{"formula": "tetragonal CuCd6InO8", "sg": "P-42m", "xc": "PBEsol", "remark": "doubtful: it relaxed to a cell whose proportions differ from the given one's by over 8%", "DOS near EF (about ±0.4 eV) [states/eV per atom]": 0.349, "spin polarisation near the Fermi level [%]": -25.34, "max. atomic spin moment ms [μB]": 0.225}
{"formula": "TiMoN", "sg": "P4/nmm", "xc": "r²SCAN", "DOS near EF (about ±0.4 eV) [states/eV per atom]": 0.537}
{"formula": "B1 HfN", "case": "nickel substituting for hafnium (Ni_Hf), substituted fraction x = 1/16", "xc": "r²SCAN-L", "DOS near EF (about ±0.4 eV) [states/eV per atom]": 0.290}
{"formula": "tetragonal RuZnSn4", "sg": "I4/mcm", "case": "copper substituting for ruthenium (Cu_Ru), substituted fraction x = 1/4", "xc": "HSE06", "remark": "doubtful", "DOS near EF (about ±0.4 eV) [states/eV per atom]": 0.344}